Calculated properties

According to r²SCAN, a Si$_\text{B}$-H$_\text{i}$ pair in h-boron nitride [No. 194] (at the measured lattice, charge 0, atom: Si with 1 H at 1.44 Å and 3 N at 1.68 Å, part of the defect) has a Bader charge of Si (ground state) of 3.00 e.
At the r²SCAN on r²SCAN+rVV10 geometries level, a surface Si atom (bonded to 3 N, and to F of the adsorbate; 0.2 Å below the adsorbate-free surface's top heavy atom) beside reacted BF3 (split into BF2 (on N and Si) and F (on Si)) on bare (0001) face of beta-Si$_3$N$_4$ (adsorbate coverage of 0.67 per nm²) (remark: the surface is metastable, as it has a lower form; other products may be lower) shows a Bader charge of Si (ground state) of 3.13 e and a Bader charge of Si (with the core hole, counting its charge) of 3.16 e.